Calculated properties

1. Np3Si2 [P4/mbm, #127]: r2SCAN net spin moment 2.74 μB per atom
2. IrPd2Zn4 [I4/mmm, #139]: r2SCAN (remark: metallic, and in good metals electrons carry most of the heat) Pugh's ratio B/G 2.51, v_l 4.74 km s⁻¹, transverse sound velocity 2.42 km s⁻¹, Debye sound velocity v_D 2.71 km s⁻¹, Debye temperature θ_D 326 K, κ_ph,min 0.87 W/m-K
3. Sc2VMoO6 [R3, #146]: r2SCAN+U d_NN(V–O) 2.01 angstrom, d_NN(Sc–O) 2.05 angstrom, d_NN(Mo–O) 2.11 angstrom
4. Ca5P4 [Cmce]: r2SCAN C11 114 GPa, C12 23.9 GPa, C13 25.3 GPa, C22 116 GPa, C23 29.3 GPa, C33 112 GPa
5. TlTaI6 [C2/c, #15]: r2SCAN+rVV10 electric field gradient (EFG) V_zz at thallium nuclei 7.62 ×10²¹ V/m², Tl-site field-gradient asymmetry parameter 0.03, electric field gradient (EFG) V_zz at tantalum nuclei 4.72 ×10²¹ V/m², Ta-site field-gradient asymmetry parameter 0.95, size of the Ta NMR quadrupolar coupling C_Q 362 MHz, highest NQR transition frequency for Ta 70.0 MHz
6. CeCoP [I41md, #109]: r2SCAN d_NN(Co–P) 2.25 angstrom, d_NN(Ce–Co) 2.94 angstrom
7. MnFe2Rh3 [P4/mmm, #123]: r2SCAN m(Mn) 3.99 μ_B, m(Fe) 3.49 μ_B
8. Mn2Co3Zn3 [Pmmm, #47]: r2SCAN avg. Bader charge (Mn) 0.47 e, avg. Bader charge (Co) -0.22 e, avg. Bader charge (Zn) -0.10 e
9. CoIr3 [Pm-3m, #221]: r2SCAN computed band gap 0.00 eV
10. La2OS2 [Pnma, #62]: r2SCAN + spin-orbit coupling valence-band spin splitting Δ_v 0.00 meV, valence-band spin-splitting strength α_v 0.00 eV Å, spin splitting of the conduction band 0.00 meV, spin-splitting coefficient α for conduction electrons 0.00 eV Å
11. CsH3P2O7·H2O [P-1, #2]: r2SCAN convex hull distance ΔE_hull 20 meV/atom, cohesive energy 4.40 eV per atom, density 2.77 g/cm^3
12. Tl2CdSiTe4 [I-42m, #121]: r2SCAN+rVV10 electric field gradient (EFG) V_zz at tellurium nuclei 38.0 ×10²¹ V/m², Te-site field-gradient asymmetry parameter 0.44
13. Bi4V2O11 [C2, #5]: r2SCAN shifted to the HSE06 gap zero-frequency electronic refractive index 2.41, electronic part of the relative permittivity (ε_el) 5.80, 589 nm refractive index 2.53, long-wavelength birefringence 0.092, Δn(589 nm) 0.120, direct absorption onset at α = 1 μm⁻¹ 3.01 eV [experiment: Bi2VO5.5 (alloy): refractive index 2.42 (visible range, exact wavelength not stated; sol-gel film annealed at 650 C, spectroscopic ellipsometry)]
14. Y2MgSe3 [I4/mmm, #139]: r2SCAN product of resistivity and electron mean free path along the least favourable axis 361 ×10⁻¹⁶ Ω m²
15. MgZnSi2O6 orthopyroxene: r2SCAN enthalpy of formation -2.77 eV per atom
16. TiNbCo [Cmcm, #63]: r2SCAN normalized volume derivative of the magnetic moment, (V/M)(dM/dV) 1.65, hydrostatic bulk modulus 164 GPa